RuH(PF$_{3}$)* dissociation into RuH* and PF$_{3}$* on Ru(0001) | harmonic transition-state theory on RPBE//rev-vdW-DF2 (remark: a bond is so stretched that an adsorbate may be little more than its pieces; a ligand is bound by another atom than usual; the barrier may be far too high, as the path may not begin at the reactant's lowest pose; the path may not begin at the reactant's pose; the saddle is mainly another motion than the bond's breaking) | log10 of the rate constant of the forward reaction in s⁻¹ at 200 °C: 7.5 | log10 of the rate constant of the forward reaction in s⁻¹ at 300 °C: 8.4 | log10 of the rate constant of the forward reaction in s⁻¹ at 400 °C: 9.0
the reaction SiF2I* → SiF2* + I* on Si-terminated C49-TiSi2(021) (axes a < c < b) | harmonic transition-state theory on optB88-vdW//rev-vdW-DF2 (remark: the same calculation in rev-vdW-DF2 missed its lab check on barriers; a pose with a barely broken bond is lower; the surface itself rearranges; an earlier saddle may be higher) | log10 of the rate constant of the forward reaction in s⁻¹ at 200 °C: 11.1 | log10 of the rate constant of the forward reaction in s⁻¹ at 300 °C: 11.3 | log10 of the rate constant of the forward reaction in s⁻¹ at 400 °C: 11.4
surface reaction MoOBr$_{3}$_ads → MoBr$_{3}$_ads + O_ads on single-crystal Mo(321) | harmonic transition-state theory on r²SCAN+rVV10//rev-vdW-DF2 (remark: the same calculation in rev-vdW-DF2 missed its lab check on barriers; further bonds break past the saddle) | log10 of the rate constant of the forward reaction in s⁻¹ at 200 °C: 7.1 | log10 of the rate constant of the forward reaction in s⁻¹ at 300 °C: 8.3 | log10 of the rate constant of the forward reaction in s⁻¹ at 400 °C: 9.1
reaction Cu(acac)2* → Cu(CH3C(O)CHC(CH2)O)(acac)* + H* on Al-terminated θ-CuAl2(001) precovered with 1.1 acac per nm², 1.83 nm² cell, acac: acetylacetonate | harmonic transition-state theory on rev-vdW-DF2 (remark: this method missed its lab check on clean surfaces' barriers; it may split as it lands; may be too fast, as any rise to the separated fragments isn't counted) | log10 of the rate constant of the forward reaction in s⁻¹ at 200 °C: 4.0 | log10 of the rate constant of the forward reaction in s⁻¹ at 300 °C: 5.4 | log10 of the rate constant of the forward reaction in s⁻¹ at 400 °C: 6.4